Computed values

Compound  Symmetry  Case  Theory  Shortest distance between the two C atoms [Å]
Sc6Ga2CN7  Cm  distant dopant pair  DFT (r2SCAN)  5.247
Mg7Ge7C2N12  P-1  two dopants in close proximity  DFT (PBEsol)  2.360